{"formula": "wadeite-type Rb2TiSi3O9", "case": "(10-10) slab, another cut", "xc": "r²SCAN", "remark": "may be polar", "surface energy [J/m²]": 2.07}